Crystal  Space group  System  Method  Averaged surface energy E_surf [J/m^2]  Average isotropic surface stress (positive = tensile) [N/m]
ZrMnSi2  Immm  (001) surface, ending in 2 Zr over ZrSi2 and, on the other side, ending in Mn2Si4 over 2 Zr  r2SCAN  2.07  0.8
tetragonal Mn₇Pd₉ intermetallic  I4/mmm  (101) surface plane, outermost layer 2 Mn, subsurface 2 Pd and, on the other side, outermost layer MnPd₃, subsurface 2 Mn  r2SCAN  1.82  0.9
orthorhombic platinum boride Pt₃B(001) surface  Imm2  outermost layer 3 Pt, subsurface B and, on the other side, outermost layer B, subsurface 3 Pt  r2SCAN  1.38  3.8
cubic Sc₆Ru₇Al₁₆ intermetallic  Fm3̄m  (100) surface plane, outermost layer 4 Al, subsurface Sc and, on the other side, outermost layer 4 Al, subsurface Sc₄Ru₃  r2SCAN  1.91  1.2